With DFT-PBEsol, we obtain for Li4SeS3 [P3m1] a reciprocal of the direction-averaged inverse hole effective mass of 0.768 m₀, a highest Γ-point phonon frequency of the simulation cell of 440.1 cm-1 and an energy of mixing ΔE_mix (reference states: LiS and LiSe, both in space group P63/mmc) of 8.989 meV/atom. With DFT-PBEsol, we obtain for the (100) surface plane of ordered Sc0.6Al0.4N [#12] (17.6 Å slab) an ionisation energy of 4.05 eV.